Computed values

| formula | symmetry | theory | mean atomic volume [A^3/atom] |
|---|---|---|---|
| HfMoSi | P-62m | AM05 | 16.0 |